amorphous InGaZnO_x (In/Ga/Zn molar ratio 3/1/1), In atom (bonded to 5 O; to 6 O without the defect; 3.78 Å from the defect) at an O vacancy holding one H (charge +1; as H on metal; the missing O was bonded to 3 In and 1 Ga; nearest metals Ga at 1.7 Å, In at 2.3 Å, In at 2.6 Å, In at 2.7 Å and In at 3.3 Å)
functional: r²SCAN
remark: not checked against measurements; a learned potential made the glass; without the cell's charged background, about 0.2 eV higher per unit of positive charge; with the core hole its sign may differ
initial-state In 1s core-level binding energy shift relative to the In average in the defect-free film: 0.04 eV
In 1s binding energy shift without final-state effects, relative to the same atom in the absence of the defect: -0.18 eV

amorphous In-Ga-Zn oxide (In:Ga:Zn = 2:1:2), In atom (bonded to 5 O; 3.81 Å from the defect) at an O vacancy (charge 0; the missing O was bonded to 3 In and 1 Ga; nearest metals Ga at 1.8 Å, In at 2.0 Å, In at 2.4 Å, In at 2.5 Å and Ga at 3.5 Å)
functional: r²SCAN
remark: not checked against measurements; a learned potential made the glass; with the core hole its sign may differ
initial-state In 1s core-level binding energy shift relative to the In average in the defect-free film: -0.19 eV
In 1s binding energy shift without final-state effects, relative to the same atom in the absence of the defect: -0.17 eV

amorphous InGaZnO_x (In/Ga/Zn molar ratio 4/1/1), In atom (bonded to 6 O; 3.61 Å from the defect) at an O vacancy holding one H (charge +1; as H on metal; the missing O was bonded to 2 In, 1 Ga and 1 Zn; nearest metals In at 2.1 Å, Ga at 2.1 Å, In at 2.2 Å, Zn at 2.4 Å and Zn at 3.4 Å)
functional: r²SCAN
remark: not checked against measurements; a learned potential made the glass; without the cell's charged background, about 0.2 eV higher per unit of positive charge; with the core hole its sign may differ
initial-state In 1s core-level binding energy shift relative to the In average in the defect-free film: 0.45 eV
In 1s binding energy shift without final-state effects, relative to the same atom in the absence of the defect: 0.30 eV

amorphous In-Ga-Zn oxide (In:Ga:Zn = 4:2:3), In atom (bonded to 5 O; 3.39 Å from the defect) at interstitial H (charge +1; as a hydroxyl; nearest metals Zn at 2.4 Å, In at 2.4 Å, In at 2.7 Å, In at 2.8 Å and In at 3.0 Å)
functional: r²SCAN
remark: not checked against measurements; a learned potential made the glass; without the cell's charged background, about 0.2 eV higher per unit of positive charge; with the core hole its sign may differ
initial-state In 1s core-level binding energy shift relative to the In average in the defect-free film: 0.21 eV
In 1s binding energy shift without final-state effects, relative to the same atom in the absence of the defect: 0.04 eV